Calculated properties

Q: What does r²SCAN give for an O atom (bonded to 1 In and 2 Ga; 2.55 Å from the defect) at an O vacancy holding two H (charge 0; as two H on metals; the missing O was bonded to 2 In, 1 Ga and 1 Zn; nearest metals Ga at 1.7 Å, Zn at 2.0 Å, In at 2.2 Å, In at 2.6 Å and Zn at 3.3 Å) in amorphous InGaZnO4 (cooled at 3 K/ps) (remark: such values missed their lab check; a learned potential made the glass)?
A: The nuclear quadrupole coupling constant C_Q of ¹⁷O is 4.51 MHz and the EFG asymmetry parameter η is 0.22.

Task: estimate the r²SCAN result for monoclinic (P21/c) Hf0.5Zr0.5O2 with N on 1.56% of the anion sites and F on 1.56% of the anion sites (cell and ions relaxed to zero stress, single Hf₁₆Zr₁₆O₆₂NF SQS cell).
Answer: one third of the trace of the static dielectric tensor at fixed strain 18.7, smallest eigenvalue of the static ε_r tensor at zero strain change 15.6, intermediate principal static κ at fixed strain 19.5 and maximum principal value of the clamped static dielectric tensor (constant strain) 21.0

Task: estimate the r²SCAN result for a Ge–F defect pair (Ge_{Ga}–F_{N}) in wurtzite GaN (charge +1, atom: N with 3 Ga at 1.94 to 1.97 Å and 1 Ge at 1.98 Å, 2.0 Å from the defect).
Answer: net Bader charge on N in the ground state -1.60 e and shift in the QTAIM atomic charge of N from its value in the defect-free crystal 0.01 e

Task: estimate the detailed balance with unit sticking on rev-vdW-DF2 result for EtCpH adsorbed on Ir(211) (EtCpH: 1-ethylcyclopentadiene) (remark: this method missed its lab check on binding energies).
Answer: log10 of the desorption rate constant in s⁻¹ at 200 °C -17.6, log10 of the desorption rate constant in s⁻¹ at 300 °C -11.2 and log10 of the desorption rate constant in s⁻¹ at 400 °C -6.8

Task: estimate the r²SCAN-D4//ωB97X-D3(BJ) result for gaseous Ti(SH)⁻ (triplet, anion of: (sulfanyl)titanium) (remark: the singlet is spin-contaminated, so the true gap is probably about twice this).
Answer: singlet energy relative to the triplet (without ZPE) 0.48 eV

Q: What does rev-vdW-DF2 give for CH2CC adsorbed on Ru(10-11) (remark: this method missed its lab check)?
A: The ΔE_f [CH₄(g)/H₂(g) reference] is 2.42 eV.

Q: What does PBE0-D3(BJ) give for the gas-phase reaction Hf(NiPr2)(OMe)3 → Hf(OMe)3 + NiPr2 (remark: not checked against measurements)?
A: The BDE at 298 K is 357.7 kJ mol⁻¹ and the ΔrS(298 K, 1 bar) is 228 J/(mol K).

Q: What does PBE0-D3(BJ)//ωB97X-D3(BJ) give for gaseous SeH(NEtMe) (name: (ethylmethylamido)hydridoselenium) (remark: not checked against measurements)?
A: The VIE is 8.69 eV, the adiabatic electron affinity (anion is a weakly bound complex of fragments) is 0.58 eV and the anion VDE (anion is a weakly bound complex of fragments) is 2.52 eV.

Q: What does r²SCAN + SOC give for Ge2 La1 Rh2 in I4/mmm (relaxed using the r2SCAN functional)?
A: The Sharvin conductance per unit area through the (001) plane is 0.572 ×10¹⁵ S/m², the Sharvin conductance per unit area through the (100) plane is 0.359 ×10¹⁵ S/m², the Sharvin conductance per unit area through the (110) plane is 0.353 ×10¹⁵ S/m², the Sharvin conductance per unit area through the (101) plane is 0.411 ×10¹⁵ S/m² and the Sharvin conductance per unit area through the (111) plane is 0.388 ×10¹⁵ S/m².

Q: What does HSE06 give for Pt substituting for Si (Pt_{Si}) in α-quartz SiO₂ (total spin moment of 1 μB in the -1 charge state and 0 μB in the -2 charge state, with a metastable structure in the -2 charge state) (remark: such energies were too low in their lab check)?
A: The vertical photoluminescence energy for electron capture at charge -1 is 1.25 eV, the vertical electron photoionization energy of the defect in charge state -2 is 3.44 eV, the vertical emission energy for radiative capture of a hole by the defect in charge state -2 is 4.38 eV and the vertical photoionization energy for hole emission from charge state -1 is 6.57 eV.

Q: What does DD-PBE0 give for oxygen vacancy in amorphous indium–gallium oxide (In:Ga atomic ratio 1:5) (Δμ = 0 relative to ½O₂, E_F = CBM, sample 6 with 180 atoms) (remark: a learned potential made the glass; not checked against measurements)?
A: The E_f at the most stable site (q = 0) is 2.40 eV.

Q: What does r²SCAN give for δ-Ni₂Si (remark: not checked against measurements)?
A: The A_FS (sum of spin-up and spin-down) is 26.6 Å⁻², the Fermi velocity averaged over the Fermi surface is 4.57 ×10⁵ m/s and the density of states at the Fermi level is 0.501 states/(eV atom).